DFT results

1. ordered Cd$_{0.6}$Zn$_{0.4}$Se$_{0.2}$Te$_{0.1}$S$_{0.7}$ in Pm: MACE-MPA-0 (machine-learned potential) energy of formation -0.62 eV/atom
2. YCu3Ga2 in P63/mmc: PET-OMAD-S (machine-learned potential) (remark: without LO-TO splitting) top optical phonon 239 cm-1
3. Cu2ZnSnSe4 in I-42m, Pd substituting for Cu, 1 in 8: HSE06 (remark: doubtful: it includes the strain energy of another functional's geometry) substitution energy 1.09 eV
4. MgCdZn3Te5 in Imm2, (100) surface, 4.4 Å film: HSE06 mean distance to the nearest neighbour 2.628 Å, distance between the film's outermost nuclei 3.066 Å, shortest distance between two atoms 2.576 Å
5. IrGa2 in P-62m, (10-10) surface, 6.1 Å film: LDA work function 4.93 eV
6. AgLiCdSiSeS3 in P1: GW (G₀W₀@r2SCAN) theoretical band gap 2.77 eV
7. Mg6Pd2Cu in P-3m1: PBEsol energy of formation -0.33 eV/atom
8. ZnIr2Sn2 in P-3m1: PET-MAD-S 1.6 (machine-learned potential) elastic constant C44 66.49 GPa, Poisson's ratio (Hill average) 0.348, longitudinal speed of sound in a polycrystal 4.065 km/s, transverse speed of sound in a polycrystal 1.960 km/s, elastic Debye temperature 250.2 K
9. BaIrIn2 in R3m, (11-20) surface, 9.3 Å film: HSEsol work function 3.31 eV
10. Cu4Sn3Bi in Pmm2: r2SCAN+SOC density of states within about 0.4 eV of the Fermi level 0.351 states/eV per atom
11. Y$_{8}$Ti(100) surface in I4/mmm, 10.4-Å-thick slab: PET-MAD-S 1.6 (machine-learned potential) surface energy 1.15 J/m2
12. LiVSe$_{2}$(11$\bar{2}$0) surface in R3m, 10.1-Å-thick slab: LDA (remark: doubtful: it includes the strain energy of another functional's geometry) surface energy 1.05 J/m2
13. ordered Cd$_{0.75}$Zn$_{0.25}$Se$_{0.5}$Te$_{0.5}$ in R3m, neutral Vac$_{Se}$ (site 1 of 2), supercell size: 32 atoms: r2SCAN mean outward shift of the defect site's first shell of neighbours -0.287 Å, largest shift of a host atom 1.031 Å
14. Ru$_{5}$Pt$_{2}$(010) surface in Immm, 7.6-Å-thick slab: HSE06 (remark: doubtful: it includes the strain energy of another functional's geometry) surface energy 2.92 J/m2
15. Co$_{3}$Pt$_{5}$(110) surface in P4/mmm, 7.6-Å-thick slab: PBEsol mean distance to the nearest neighbour 2.526 Å, distance between the film's outermost nuclei 5.681 Å, shortest distance between two atoms 2.498 Å
16. Fe$_{10}$Si(100) surface in C2/m, 9.9-Å-thick slab: HSE06 work function 3.85 eV